Calculated properties

| Compound | Space group | System | Theory | Remark | Result |
|---|---|---|---|---|---|
| prereaction complex for gas-phase formation of Rh(CH3O)3F3 and HF from Rh(CH3O)2F4 and CH3OH by protonolysis | - | quartet state | ωB97X-D3(BJ) | - | Rh-F distance (bond that the reaction breaks) 2.09 Å; Rh-F Mayer bond order (bond that the reaction breaks) 0.34; H-O distance (bond that the reaction breaks) 1.34 Å; H-O Mayer bond order (bond that the reaction breaks) 0.34; Rh-O distance (bond that the reaction forms) 3.69 Å; Rh-O Mayer bond order (bond that the reaction forms) 0.00 |
| Ge vacancy near the SiO2/Si0.75Ge0.25(001) interface (Si0.75Ge0.25 strained to Si) | - | Si0.75Ge0.25 side of interface 2, d = 6.1 Å, NN = 1 Ge + 3 Si | hybrid DFT (HSE06) | one site in one model | net spin moment (charge state 0) 0.00 μB; shortest distance across the vacancy, Si-Ge (charge state 0) 2.84 Å |
| Ti(N(CH3)2)4/Si2Cl6/H2 thermal ALD of Ti5Si3 on Si/Ti-terminated Ti5Si3(0001) | - | doses: 10 Pa for 2 s then 100 Pa for 10 s then 100 Pa for 10 s, with 5 s purges | a mean-field microkinetic model on r2SCAN+rVV10//rev-vdW-DF2 (worse than guessing on published processes) | this model missed its lab check; the model has no sink for the precursor's carbon, so any that stays limits growth; some by-products' volatility is assumed; no growth of Ti5Si3; that may be false, as this functional puts deposition too far uphill | net Si growth per cycle (200 °C) 0.0089 atoms/nm²; net Ti growth per cycle (200 °C) -0.0080 atoms/nm²; net Si growth per cycle (300 °C) -0.011 atoms/nm²; net Ti growth per cycle (300 °C) -0.019 atoms/nm² |
| o-HfO2 | Pca21 | W dopant on a Hf site, spin magnetic moments of 1 and 0 μB in charge states -3 and -4, respectively | DFT (r2SCAN) | such values missed their lab check | emission width at 0 K (hole capture at charge -4) 0.40 eV |
| 4H-SiC | P63mc | P on C's site next to interstitial C, on the hexagonal site of C, net spin 0 μB at charge +3 and 1 μB at charge +2, in a metastable form at charge +2 | hybrid DFT (HSE06) | it has rearranged away from the named sites; the pair isn't bound at some charges; such values missed their lab check | relaxation energy (charge +3, from the geometry of charge +2) 0.82 eV; Huang Rhys factor (charge +3, from the geometry of charge +2) 14; effective phonon energy (charge +3, along the +3/+2 configuration coordinate) 54 meV; relaxation energy (charge +2, from the geometry of charge +3) 0.58 eV; Huang Rhys factor (charge +2, from the geometry of charge +3) 11; effective phonon energy (charge +2, along the +3/+2 configuration coordinate) 49 meV |
| reaction Ru(cymene)(tmm)* → Ru(cyclo[C(CH(CH3)2)CHCHC(CH2)CHCH])(tmm)* + H* on Ru(0001) precovered with 7.5 NH per nm² | - | 1.59 nm² cell, cymene: p-cymene, tmm: trimethylenemethane | harmonic transition-state theory on rev-vdW-DF2 | this method missed its lab check on clean surfaces' barriers; the layer has a lower arrangement that the search missed; any barrier to entering the layer is left out; may be too fast, as any rise to the separated fragments isn't counted | log10 of the reaction probability per collision from the gas (300 °C, if the layer doesn't block it) -3.1 |
| initially bare Cu2O(111) surface at HCl coverage of 2.4 nm⁻² | - | 1.24 nm^2 surface supercell | r2SCAN+rVV10 | a rebuilt layer, which a real surface needn't reach | number of broken back bonds in the cell 13 |
| In-Ga-Zn oxide (amorphous, 3:2:1 metal atomic ratio) | - | O atom (bonded to 2 In, 1 Ga and 1 Zn at 1.83 to 2.23 Å), defect-free, melt-quenched sample 7 | r2SCAN with semicore states | such values missed their lab check; a learned potential made the glass; the sign means little, as η is near 1 | quadrupole coupling C_Q of ¹⁷O 2.23 MHz |
| cubic BAs | F-43m | Zn on B's site, in its lowest form at each charge | hybrid DFT (HSE06) | not checked against measurements | change in formation energy at a hydrostatic volume change of -1.5% (charge 0) 202 meV; change in formation energy at a hydrostatic volume change of +1.5% (charge 0) -197 meV; change in formation energy at -2% biaxial strain in the (001) plane in the most favourable orientation (charge 0) 318 meV; change in formation energy at -1% strain under uniaxial stress along [110] in the most favourable orientation (charge 0) 40 meV; change in formation energy at +1% strain under uniaxial stress along [110] in the most favourable orientation (charge 0) -126 meV |
| amorphous oxide of In and Zn in the atomic ratio 5:1 | - | O atom (bonded to 3 In; 3.42 Å from the defect) at interstitial H (charge -1; as a hydroxyl; nearest metals In at 2.6 Å, In at 2.6 Å, In at 2.7 Å, Zn at 2.9 Å and In at 2.9 Å) | LAK on r2SCAN geometries | such values missed their lab check; a learned potential made the glass; it may ionize in a larger cell; metals trap two of the electrons, and in HSE06 such forms are almost never as stable as charge +1; includes a lasting rearrangement of the glass | quadrupole coupling C_Q of ¹⁷O 3.23 MHz |
| clean TiN(100) | - | reaction CCTBA → CO* + C11H10Co2O5* (dissociative adsorption), periodic surface cell, 1.16 nm² | r2SCAN+rVV10 | - | zero-point correction to the activation barrier (from the adsorbed state) -0.05 eV; zero-point correction to the transition-state energy (relative to the separated reactants) -0.09 eV; zero-point correction to the reaction energy (from the separated reactants to the product) -0.04 eV |
| [Fe(C2O4)2(H2O)2]²⁻ dianion in the aqueous phase | - | octahedral, quintet, ligand bound by 4 carboxyl O; ligand, in any protonation state: oxalate | ωB97M-V/SMD//B3LYP-D4 with no outer waters | - | intrinsic atomic orbital charge on Fe 1.40 e; mean intrinsic atomic orbital charge per oxalate ligand -1.77 e; mean intrinsic atomic orbital charge per water ligand 0.07 e; intrinsic atomic orbital charge on the most positive H 0.429 e; spin population on Fe 3.77 |
| sapphire (Al2O3) | - | H at an interstitial site next to a Hf dopant on an Al site, charge -1, spin 1/2, about C1 symmetry, nucleus: O with 3 Al at 1.81 to 1.91 Å and 1 Hf at 2.09 Å, 2.09 Å from the atom with the most spin | hybrid DFT (HSE06) | - | isotropic ¹⁷O hyperfine coupling a 1.87 MHz; axial ¹⁷O hyperfine coupling b (A∥ = a + 2b) -5.39 MHz; net spin on the atom (in its Voronoi cell) 0.060 electrons; net p spin on the atom (in its PAW sphere) 0.012 electrons |
| perovskite (SrTiO3)_8 containing 6 Sr-site Ca and 6 Ti-site Zr | - | one quasirandom arrangement, vanishing stress tensor, sp. gr. P1 | r2SCAN+rVV10 | not checked against measurements | mean bond length of Sr 2.584 Å; shortest bond of Sr 2.410 Å; effective coordination number of Sr 7.2; largest displacement of Sr from its ideal site 0.18 Å; mean bond length of Ca 2.470 Å; shortest bond of Ca 2.320 Å |
| bare W(110) | - | Si atom (in SiH; bonded to H, and to 4 W of the surface) of the adsorbed product of the step SiH2* → SiH* + H* (earlier: SiH4 dissociates at its bond to H, then the fragment gives H to the face), coverage 0.88 per nm² | r2SCAN on r2SCAN+rVV10 geometries | the product may have lower forms | Bader charge of Si (ground state) 0.35 e; Bader charge of Si (with the core hole, counting its charge) -0.41 e; adsorbate's gain of Bader electrons with the core hole (which overstates the charge transfer) 1.42 |
| In-Ga-Zn oxide (amorphous, 2:1:3 metal atomic ratio) | - | Zn atom (neighbours O at 2.01, 2.01, 2.04, 2.11 and 2.16 Å; nearest metal Zn at 2.92 Å; 2.62 Å from the defect) at interstitial H (charge +1; as a hydroxyl; nearest metals Zn at 2.3 Å, Zn at 2.5 Å, Zn at 2.5 Å, Zn at 2.6 Å and Ga at 2.8 Å) | DFT (r2SCAN) | such values missed their lab check; a learned potential made the glass | quadrupole coupling C_Q of ⁶⁷Zn 13.7 MHz; field-gradient asymmetry η 0.74 |
| (0001) face of hexagonal-phase La2O3 after hydroxylation, with OH at an areal density of 10.0 nm⁻² | - | surface O atom (bonded to H and 2 La, and to Al of the adsorbate; donating an H bond to O; 0.2 Å above the adsorbate-free surface's top heavy atom) beside the adsorbed product of the step O-H* + AlMe2Cl → O-AlMeCl* + CH4, 0.83 nm⁻² coverage | r2SCAN ΔSCF on r2SCAN+rVV10 geometries | its lab check passed, but had no case like this; one of several forms of this termination; the surface is metastable, as it has a lower form; the product may have lower forms; a little less sure, as it converged slowly | core-level O 1s binding energy (from the vacuum level of the adsorbate-free surface, calibrated to one measured line) 535.21 eV |
| ordered Hf0.5Zr0.5O2 | Pc | H at an interstitial site next to a Ta dopant on a Hf site, spin magnetic moments of 0 and 1 μB in charge states -2 and -3, respectively | HISS | the host also self-traps holes; such values missed their lab check | emission width at 0 K (hole capture at charge -3) 0.48 eV |
| clean rutile SnO2(110) | - | ordered monolayer of the phosphonic acid C2H7O3P (R-PO(OH)2 → RPO3H* + H*, R = ethyl, H* on a surface anion), molecular coverage 2.33 nm⁻², 1 per periodic cell | optB88-vdW on rev-vdW-DF2 geometries | this kind of calculation missed its lab check; sensitive to the slab's thickness; such changes were mostly too negative; protons moved, so the layer isn't quite the equation's product | change in work function on coating (the step in the vacuum level, with no band bending) -1.38 eV |
| AlClF on the Al-terminated (10-11) surface of Ni2Al3 | - | - | RPBE//rev-vdW-DF2 | the same calculation in rev-vdW-DF2 missed its lab check | formation energy (against Al(s), HCl(g), HF(g) and H2(g)) -3.20 eV |
| Zn at the coincidence interface of Mo(110) with β-Si3N4(0001) | - | substituting for Mo 1.2 Å from the interface plane, one solute atom per 1.05 nm², matched at 15:2 surface cells, rotated by 19.5°, Si3N4 strained by 3.6% and 1.5% | DFT (r2SCAN) | not checked against measurements; an idealized interface, with no sites tried inside the Si3N4 | segregation energy from a substitutional site in bulk Mo (negative if bound) -0.77 eV |
| α-cristobalite SiO2(101) with 4.9 F per nm², then modified (added HF: 1.2 per nm²) | - | recoil ejection of H2O from the surface, kick along the outward normal to the group H2O as a whole, which has no covalent bonds to the surface and whose O lies 0.46 Å below the highest atom, 1.63 nm² cell at 0 K | DFT (r2SCAN) | not checked against measurements | frozen-atom removal energy (to take neutral H2O far away with every atom frozen) 0.27 eV |
| NH3(ads) on Cl-precovered Mo(321) with an Cl areal density of 7.2 × 10^14 cm⁻² | - | cell cross-section 1.11 nm^2 | r2SCAN+rVV10//rev-vdW-DF2 | the same calculation in rev-vdW-DF2 missed its lab check on clean surfaces | adsorption energy (negative if bound) -1.30 eV; change in adsorption energy from the clean surface (positive if weaker) 0.00 eV |
| zircon-type ZrSiO4 | - | P dopant on a Si site, charge -2, spin 1/2, about C1 symmetry, nucleus: O with 2 Zr at 1.92 to 2.02 Å, 2.67 Å from the atom with the most spin | hybrid DFT (HSE06) | this charge is never the stable one | principal ¹⁷O hyperfine value (smallest in size) -24.6 MHz; principal ¹⁷O hyperfine value (middle in size) -24.9 MHz; principal ¹⁷O hyperfine value (largest in size) -31.4 MHz; core-polarization part of the isotropic ¹⁷O hyperfine coupling 1.06 MHz |